Simulation summary

1. wurtzite GaN [P63mc], F on N's site next to Mn on Ga's site, charge -1, spin 5/2, about C1 symmetry, nucleus: Ga with 4 N at 1.91 to 1.97 Å, 3.15 Å from the atom with the most spin: HSE06 (remark: the isotropic part lacks core polarization) ⁶⁹Ga isotropic hyperfine coupling 8.65 MHz, ⁶⁹Ga anisotropic hyperfine parameter b (A∥ = a + 2b) 0.63 MHz
2. β-Ga2O3 [C2/m], Mo on the Ga site, charge +2, spin 1/2, on the Ga site with 6 O at a mean 2.00 Å, about Cs symmetry, nucleus: Ga with 6 O at 1.91 to 2.11 Å, 3.14 Å from the atom with the most spin, mean of 2 alike: PBEsol on HSE06 geometries (remark: the isotropic part lacks core polarization) ⁶⁹Ga isotropic hyperfine coupling 208 MHz, ⁶⁹Ga anisotropic hyperfine parameter b (A∥ = a + 2b) 3.96 MHz